DFT results

yttrium scandium selenide YScSe2 (R3m) / GGA-PBEsol / density of states within about 0.4 eV of the Fermi level: 0.452 states/eV per atom
intermetallic Mg14InSn (P4/mmm) / mBEEF / density of states within about 0.4 eV of the Fermi level: 0.406 states/eV per atom
titanium cobalt nickel germanide Ti2CoNiGe2 (Pmc21) / r2SCAN+rVV10 / density of states within about 0.4 eV of the Fermi level: 0.675 states/eV per atom
barium gallium silicide Ba2Ga3Si (P-6m2), neutral gallium vacancy (site 1 of 3), 24-atom cell / r²SCAN / density of states within about 0.4 eV of the Fermi level: 0.504 states/eV per atom
strontium ruthenium rhodium silicide Sr2RuRhSi2 (P-4m2), neutral boron interstitial, 24-atom cell / r²SCAN / density of states within about 0.4 eV of the Fermi level: 0.415 states/eV per atom
intermetallic Ta4CuGa (I422), neutral copper vacancy, 24-atom cell / HSE / density of states within about 0.4 eV of the Fermi level: 0.568 states/eV per atom
Ba8Ag2AsP (C2/m) / rSCAN / density of states within about 0.4 eV of the Fermi level: 0.968 states/eV per atom
barium platinum indium oxide Ba2PtInO6 (Fm-3m), nitrogen-for-oxygen substitution, 1 in 24 / r²SCAN / density of states within about 0.4 eV of the Fermi level: 0.546 states/eV per atom
intermetallic TaW2Mo5 (I4/mmm) / HSE / density of states within about 0.4 eV of the Fermi level: 0.381 states/eV per atom
intermetallic MnPd5Bi (P4/mmm), neutral manganese vacancy, 28-atom cell / GGA-PBEsol / density of states within about 0.4 eV of the Fermi level: 0.632 states/eV per atom / spin polarisation near the Fermi level: 15.00 % / net spin moment of the cell: 12.93 μB / largest spin moment on one atom: 3.953 μB
iron bismuth oxide FeBiO4 (Cmmm), neutral iron vacancy, 24-atom cell / HSE / density of states within about 0.4 eV of the Fermi level: 0.068 states/eV per atom / spin polarisation near the Fermi level: 83.67 % / net spin moment of the cell: 11.99 μB / largest spin moment on one atom: 4.186 μB
intermetallic Ca2Ag2Al3 (C2/m) / r²SCAN / density of states within about 0.4 eV of the Fermi level: 0.451 states/eV per atom
barium platinum nitride BaPtN (P42/mmc), neutral nitrogen vacancy, 24-atom cell / r²SCAN / density of states within about 0.4 eV of the Fermi level: 0.373 states/eV per atom
scandium hafnium antimonide ScHfSb (P4/nmm), tin-for-antimony substitution, 1 in 8 / N12 / density of states within about 0.4 eV of the Fermi level: 0.798 states/eV per atom
SrGa6 (P4/mmm) / r²SCAN / density of states within about 0.4 eV of the Fermi level: 0.274 states/eV per atom
Mg4Ag3In (P4/mmm) / HSE / density of states within about 0.4 eV of the Fermi level: 0.234 states/eV per atom